- NiIrO4 [Cmmm], double counting: following, kelvin: 600: r2SCAN+DMFT at 600 K magnetic ions' share of the states at the poorer edge of the gap by DMFT, taken as 0 if there is no gap or a wide band sets it 0.00 %
- ZrMn2 [P63/mmc], double counting: fixed, kelvin: 600: r2SCAN+DMFT at 600 K with a fixed double counting magnetic ions' share of the states at the poorer edge of the gap by DMFT, taken as 0 if there is no gap or a wide band sets it 0.00 %
- CuNbO3F [P-1], double counting: following, kelvin: 600: r2SCAN+DMFT at 600 K magnetic ions' share of the states at the poorer edge of the gap by DMFT, taken as 0 if there is no gap or a wide band sets it 41 %
- C15b ZrNi5, double counting: fixed, kelvin: 600: r2SCAN+DMFT at 600 K with a fixed double counting magnetic ions' share of the states at the poorer edge of the gap by DMFT, taken as 0 if there is no gap or a wide band sets it 0.00 %
- Fe5Co [Cmmm], double counting: fixed, kelvin: 600: r2SCAN+DMFT at 600 K with a fixed double counting magnetic ions' share of the states at the poorer edge of the gap by DMFT, taken as 0 if there is no gap or a wide band sets it 0.00 %
- cerium(III) vanadium(III) oxide [Pnma], double counting: following, kelvin: 600: PBEsol+DMFT at 600 K with no 4f levels on trivalent Ce magnetic ions' share of the states at the poorer edge of the gap by DMFT, taken as 0 if there is no gap or a wide band sets it 83 %
- Mn2CoSn3 [Cmmm], double counting: fixed, kelvin: 600: r2SCAN+DMFT at 600 K with a fixed double counting magnetic ions' share of the states at the poorer edge of the gap by DMFT, taken as 0 if there is no gap or a wide band sets it 0.00 %
- Th6MnTl2 [P-62m], double counting: fixed, kelvin: 600: r2SCAN+DMFT at 600 K with a fixed double counting magnetic ions' share of the states at the poorer edge of the gap by DMFT, taken as 0 if there is no gap or a wide band sets it 0.00 %
- Cu6InO8 [Fm-3m], double counting: following, kelvin: 600: r2SCAN+DMFT at 600 K magnetic ions' share of the states at the poorer edge of the gap by DMFT, taken as 0 if there is no gap or a wide band sets it 0.00 %
- Ti5Te8 [C2/m], double counting: fixed, kelvin: 600: r2SCAN+DMFT at 600 K with a fixed double counting magnetic ions' share of the states at the poorer edge of the gap by DMFT, taken as 0 if there is no gap or a wide band sets it 0.00 %
- FeCoSi [Pnma], j: 1.0, double counting: fixed, kelvin: 600: r2SCAN+DMFT at 600 K with J = 1 eV and a fixed double counting magnetic ions' share of the states at the poorer edge of the gap by DMFT, taken as 0 if there is no gap or a wide band sets it 0.00 %
- Co13Ir2 [P-1], double counting: fixed, kelvin: 600: r2SCAN+DMFT at 600 K with a fixed double counting magnetic ions' share of the states at the poorer edge of the gap by DMFT, taken as 0 if there is no gap or a wide band sets it 0.00 %
- LaMnSi2 [Cmcm], double counting: fixed, kelvin: 600: r2SCAN+DMFT at 600 K with a fixed double counting magnetic ions' share of the states at the poorer edge of the gap by DMFT, taken as 0 if there is no gap or a wide band sets it 0.00 %
- LuNiO3 [Pnma], double counting: following, kelvin: 300: r2SCAN+DMFT at 300 K magnetic ions' share of the states at the poorer edge of the gap by DMFT, taken as 0 if there is no gap or a wide band sets it 11 %
- ZrMnGe2 [Pbam], u: 6.3, j: 0.95, double counting: fixed, kelvin: 600: r2SCAN+DMFT at 600 K with U = 6.3 eV, J = 0.95 eV and a fixed double counting magnetic ions' share of the states at the poorer edge of the gap by DMFT, taken as 0 if there is no gap or a wide band sets it 0.00 %
- LiMnSi2O6 [P-1], double counting: following, kelvin: 600: r2SCAN+DMFT at 600 K magnetic ions' share of the states at the poorer edge of the gap by DMFT, taken as 0 if there is no gap or a wide band sets it 73 %
- D019 Co3Pt [P63/mmc], double counting: fixed, kelvin: 600: r2SCAN+DMFT at 600 K with a fixed double counting magnetic ions' share of the states at the poorer edge of the gap by DMFT, taken as 0 if there is no gap or a wide band sets it 0.00 %
- SmFe2Co2B [Cmm2], double counting: fixed, kelvin: 600: r2SCAN+DMFT at 600 K with a fixed double counting (remark: 4f levels left out) magnetic ions' share of the states at the poorer edge of the gap by DMFT, taken as 0 if there is no gap or a wide band sets it 0.00 %
- Fe2Ga3 [P-3m1], double counting: fixed, kelvin: 600: r2SCAN+DMFT at 600 K with a fixed double counting magnetic ions' share of the states at the poorer edge of the gap by DMFT, taken as 0 if there is no gap or a wide band sets it 0.00 %
- A15 V3Au [Pm-3n], double counting: fixed, kelvin: 600: r2SCAN+DMFT at 600 K with a fixed double counting magnetic ions' share of the states at the poorer edge of the gap by DMFT, taken as 0 if there is no gap or a wide band sets it 0.00 %
- V3MoO6 [R3], double counting: fixed, kelvin: 600: r2SCAN+DMFT at 600 K with a fixed double counting magnetic ions' share of the states at the poorer edge of the gap by DMFT, taken as 0 if there is no gap or a wide band sets it 0.00 %
- Co8Ga [I4/mmm], double counting: fixed, kelvin: 600: r2SCAN+DMFT at 600 K with a fixed double counting magnetic ions' share of the states at the poorer edge of the gap by DMFT, taken as 0 if there is no gap or a wide band sets it 0.00 %
- Hf2Mn3Ge [P63/mmc], double counting: fixed, kelvin: 600: r2SCAN+DMFT at 600 K with a fixed double counting magnetic ions' share of the states at the poorer edge of the gap by DMFT, taken as 0 if there is no gap or a wide band sets it 0.00 %
- Heusler Ni2MnSn, double counting: fixed, kelvin: 600: r2SCAN+DMFT at 600 K with a fixed double counting magnetic ions' share of the states at the poorer edge of the gap by DMFT, taken as 0 if there is no gap or a wide band sets it 0.00 %